copper indium oxide (CuInO2) (P3m1, no. 156), (11-20) facet, 5.1 Å film / PBE / surface energy: 0.72 J/m2
SnGeSeTe (R3m, no. 160) / PBEsol (remark: without LO-TO splitting) / highest zone-center phonon: 165 cm-1